Q: What does HSE06 give for Be on Ga's site next to Mg on Ga's site in wurtzite GaN (P63mc) (remark: the host may rearrange around Be_Ga–Mg_Ga(+1))?
A: The binding energy (positive if they attract) (Fermi level at the valence band's top) is 0.70 eV.

Task: estimate the r2SCAN result for the (210) facet of PtAsP (P213, #198) (outermost layer P, subsurface half a layer of Pt, As, As and As).
Answer: work function 5.13 eV

Q: What does r2SCAN give for a random alloy of Ba2YRu0.5Ir0.5O6 (Fm-3m)?
A: The volume is 14.6 Å³ per atom.

Q: What does r²SCAN+rVV10 with HSE06 band edges give for a Sn-on-Mg antisite defect in Cu2MgSnTe4 (I-42m, #121) (remark: further charges may be stable)?
A: The zero phonon line (hole capture at charge 0) is 0.56 eV, the relaxation energy (hole capture at charge 0) is 0.20 eV, the mean phonon energy (hole capture at charge 0) is 13 meV, the lower bound on the Huang Rhys factor (hole capture at charge 0) is 16.4, the classical barrier to nonradiative capture (hole capture at charge 0) is 0.15 eV and the emission peak if radiative (hole capture at charge 0) is 0.35 eV.